Simulation summary

| Formula | Symmetry | expt. | Functional | Remark | Result |
|---|---|---|---|---|---|
| rocksalt silver monofluoride | No. 225 | zone-centre LO phonon = 9.6 THz (NaCl structure) | PBE+D3 | the same as without the splitting, since it is a metal in PBE+D3 | top Γ-point phonon frequency ν_max with the long-range dipole-dipole (LO-TO) correction 181 cm-1 |
| zirconium silicon sulfide | No. 129 | - | optB86b-vdW | the same as without the splitting, since it is a metal in optB86b-vdW | top Γ-point phonon frequency ν_max with the long-range dipole-dipole (LO-TO) correction 345 cm-1 |
| AlB2-type magnesium diboride | No. 191 | - | rVV10 | the same as without the splitting, since it is a metal in rVV10 | top Γ-point phonon frequency ν_max with the long-range dipole-dipole (LO-TO) correction 684 cm-1 |
| cuprous nitride | No. 221 | - | RPBE | - | top Γ-point phonon frequency ν_max with the long-range dipole-dipole (LO-TO) correction 606 cm-1; longitudinal optical phonon frequency at the Γ point 606 cm-1 |